Simulation summary

When monoclinic ordered Cd₀.₂Zn₀.₈O (space group Cm, No. 8) ((001) plane strained biaxially by -1.6%) is calculated with GGA-PBEsol, the a-axis length is 10.75 angstrom, the length of lattice vector b is 3.224 angstrom, the lattice parameter c is 8.121 angstrom, the D_calc is 6.044 g/cc, the mean nearest-neighbor separation is 1.985 angstrom and the d_min(Zn–first shell) is 1.948 angstrom. When orthorhombic Mo₂W₅ (space group Fmmm, No. 69) ((100) plane strained biaxially by +0.75%) is calculated with GGA-PBE, the a-axis length is 3.161 angstrom, the length of lattice vector b is 4.524 angstrom, the lattice parameter c is 31.72 angstrom, the D_calc is 16.27 g/cc, the mean nearest-neighbor separation is 2.757 angstrom and the d_min(W–first shell) is 2.757 angstrom. We ran GGA-PBEsol on HfZr2CN2 (space group P3m1) (-2.4% uniaxial strain along [0001]) and found that its a-axis length is 3.258 angstrom, its lattice parameter c is 7.721 angstrom, its D_calc is 9.383 g/cc, its mean nearest-neighbor separation is 2.266 angstrom, its d_min(C–first shell) is 2.257 angstrom and its maximum distance from C to its first-shell neighbors is 2.294 angstrom. When trigonal ordered Zr₀.₅Ti₀.₅S₁.₅Se₀.₅ (space group P3m1, No. 156) (uniaxial [112̄0] strain of -1%) is calculated with r2SCAN+D3(BJ), the a-axis length is 3.573 angstrom, the lattice parameter c is 11.68 angstrom, the D_calc is 4.066 g/cc, the mean nearest-neighbor separation is 2.510 angstrom, the d_min(S–first shell) is 2.451 angstrom and the maximum distance from S to its first-shell neighbors is 2.529 angstrom. We ran GGA-PBE on monoclinic Ge₂PbSi₁₆Sn (space group Pm, No. 6) ((001) plane strained biaxially by +3%) and found that its a-axis length is 7.035 angstrom, its length of lattice vector b is 4.123 angstrom, its lattice parameter c is 16.24 angstrom, its D_calc is 3.276 g/cc, its mean nearest-neighbor separation is 2.407 angstrom and its d_min(Ge–first shell) is 2.433 angstrom. When monoclinic As₄Cs₄NiPd (space group C2/m, No. 12) is calculated with GGA-PBEsol, the a-axis length is 14.73 angstrom, the length of lattice vector b is 7.018 angstrom, the lattice parameter c is 6.169 angstrom, the D_calc is 5.189 g/cc, the mean nearest-neighbor separation is 2.812 angstrom and the conventional unit cell angle β is 91.33 °. When tetragonal AsMn₂ (space group P4/nmm, No. 129) (NSP calculation) is calculated with GGA-PBEsol, the a-axis length is 3.534 angstrom, the lattice parameter c is 5.803 angstrom, the D_calc is 8.467 g/cc and the mean nearest-neighbor separation is 2.362 angstrom. In experiments on AsMn2 (Cu2Sb type, P4/nmm), a = 3.76, c = 6.27 Å. We ran GGA-PBE on CoPd2Ni (space group Pmm2) and found that its a-axis length is 2.678 angstrom, its length of lattice vector b is 3.659 angstrom, its lattice parameter c is 5.429 angstrom, its D_calc is 10.32 g/cc and its mean nearest-neighbor separation is 2.542 angstrom. We ran GGA-PBE on tetragonal NbO₈ScSi₂ (space group I4̄m2, No. 119) ((001) plane strained biaxially by +2.4%) and found that its a-axis length is 6.707 angstrom, its lattice parameter c is 5.885 angstrom, its D_calc is 4.039 g/cc, its mean nearest-neighbor separation is 1.735 angstrom, its d_min(Nb–first shell) is 2.117 angstrom and its maximum distance from Nb to its first-shell neighbors is 2.171 angstrom. When hexagonal CsI₃Mn (space group P6₃/mmc, No. 194) is calculated with GGA-PBE, the a-axis length is 8.376 angstrom, the lattice parameter c is 6.962 angstrom, the D_calc is 4.464 g/cc and the mean nearest-neighbor separation is 3.162 angstrom. As measured, CsI3Mn (P63/mmc) has a = 8.18, c = 6.95 Å (single crystal, X-ray diffraction). When a 2D sheet of InSbSeTe₂ is calculated with GGA-PBEsol, the a-axis length is 4.147 angstrom, the mean nearest-neighbor separation is 2.907 angstrom and the out-of-plane distance between the outermost atoms is 6.754 angstrom. We ran LDA on cubic La₂MnO₆Ti (space group Fm3̄m, No. 225) and found that its a-axis length is 7.604 angstrom, its D_calc is 7.200 g/cc and its mean nearest-neighbor separation is 2.046 angstrom.